Calculated properties

We ran DFT-HSE06 on an Ga3≡N• dangling bond near the Al2SiO5/GaN(0001) interface (1.1 Å into the GaN from interface 2, the N face, (000-1), of GaN against Al2SiO5, total charge 0, reaction: N• + H2 → N-H + H) (remark: one path at one site in one model; the released atom ends up bonded, not free; a doubtful saddle; no saddle lies above both ends; not checked against measurements) and found that its ETS − EFS is 0.97 eV.
We ran ωB97X-D3(BJ) on the gas-phase abstraction Si(CH3)3(N(CH3)2) + CH3 → Si(CH3)3(N(CH2)(CH3)) + CH4 and found that its length of the newly formed C–H bond in the second product is 1.10 Å, its Mayer bond order of the new C-H bond in the second product is 1.00 and its Hirshfeld atomic charge of C in the second reaction product is -0.17 e.
We ran r²SCAN+rVV10 on the reaction B-C + HF → B-F + H-C of one molecule with one B-C bond in Si28B24N54C8H10 model of amorphous SiBCN with 8 at.% hydrogen (one reaction site chosen for its low-lying saddle point, scissile bond 1.55 Å, target B with a first shell of 2 N and 1 C, leaving C with 3 B and 1 Si at 93°, 99° and 105° to the scissile bond) (remark: the glass is a bond-switching model; this glass's gap and easiest reactions may be those of defects) and found that its ΔZPE of the pre-reaction complex (vs. free molecule + bare glass) is 0.06 eV, its zero-point correction to ETS, with the free gas and the empty glass as reference is -0.06 eV and its reaction-energy zero-point correction ΔZPE (free gas and pristine glass as reference) is 0.09 eV.
We ran B3LYP-D4/C-PCM on the first intermediate in the aqueous cleavage of the In-O bond of In(OH)2(H2O)-OSn(OH)3 (a cluster model of an oxide of In, Ga, Zn or Sn, such as IGZO or ITO) by H2O2 (keeping its O-O bond) (3 further explicit waters, etchant at 1 mol/L, a path on which the metal first binds the new group; at this point: with the bond whole and a new group other than water on the metal) and found that its interatomic distance r(In-O) for the bond to the departing group is 2.183 Å.
When the aqueous cleavage of the Si-H bond of SiH(SiH3)2-H (a cluster model of silicon) by HF with H3O⁺ (3 extra explicit H2O, [preassociated etchant] = 1 M, direct route, no adduct) is calculated with ωB97M-V/SMD//B3LYP-D4 (remark: this method missed its lab check), the electronic part (gas phase) of the Gibbs activation barrier at 25 °C is 74.7 kJ mol⁻¹, the continuum solvation term of the activation Gibbs energy ΔG‡ at 25 °C is -25.4 kJ mol⁻¹, the ZPE correction to the activation free energy at 25 °C is 1.2 kJ mol⁻¹, the thermal enthalpy contribution to ΔG‡ at 25 °C is 1.0 kJ mol⁻¹ and the entropic component of the activation free energy (−TΔS, 25 °C) is 50.1 kJ mol⁻¹.
We ran optB88-vdW//r²SCAN+rVV10 on SiH4 adsorbed on amorphous Al2O3 with 7.2 OH per 100 Å² of surface (supercell area of 1.11 nm²) (remark: not checked against measurements; includes a surface proton's move; one patch of a glass that a learned potential made; the slab has a lower form) and found that its adsorption energy of the intact molecule, negative when bound is -0.48 eV.
We ran RPBE + defect scattering theory on a silver substitutional (Ag_Ta) in elemental tantalum (Ta) (Im-3m) and found that its dilute-limit defect resistivity per at.% is 4.17 μΩ cm per at.%.
We ran rev-vdW-DF2//r²SCAN+rVV10 on the reaction InCl* + 2 F* → In vacancy + InF2Cl(g) at a top In atom (originally bonded to 3 O and 3 F) on fluorinated bixbyite In2O3(111) with 3.4 F/nm² (cell area 1.78 nm²) (remark: not checked against measurements) and found that its ΔE_des of the etch product is 5.28 eV.
We ran ωB97X-D3(BJ) on gaseous BCl3(py) (name: trichloro(pyridine)boron) and found that its shortest center-to-ligand B-Cl distance is 1.827 Å, its maximum B–Cl distance (central atom to ligand) is 1.835 Å, its distance between B and N is 1.625 Å, its Cl–B–Cl interatomic angle is 112 degrees, its smallest angle subtended at boron by its chlorine and nitrogen neighbours is 106 degrees and its maximum Cl-B-N angle is 110 degrees.
When the fragmentation pathway [YFCl2]⁺ → YFCl + [Cl]⁺ (gas phase) is calculated with ωB97M-V//ωB97X-D3(BJ) (remark: not checked against measurements), the fragmentation energy at 0 K is 7.81 eV.
When the aqueous cleavage of the Si-O bond of Si(OH)F2-OH by water (3 further explicit waters, in pure water, associative path) is calculated with DLPNO-CCSD(T)/CBS//B3LYP-D4 plus ωB97M-V/SMD solvation (remark: this method missed its lab check; a lower path may exist), the ΔG‡(25 °C, largest rise from reactants or any earlier minimum) is 77.6 kJ mol⁻¹ and the base-10 logarithm of the per-bond Eyring rate (s⁻¹) in neat water at 25 °C is -0.8.
When substitutional N at the O site in low-density amorphous InGaZnO4 (ρ = 5.53 g/cm³) (at an O site with original bond lengths of 1.84 and 1.87 Å (Zn–O) and 2.11 Å (In–O)) is calculated with DFT-r2SCAN (remark: a learned potential made the glass; not checked against measurements, and a related check on crystals missed; a single hole may be bound too weakly; one site in one model; may include the glass's own relaxation), the (+1/0) charge transition level below the CBM is 0.60 eV, the (0/-1) charge transition level below the CBM is 0.38 eV, the (+1/0) charge transition level above the VBM is 0.89 eV and the (0/-1) charge transition level above the VBM is 1.12 eV.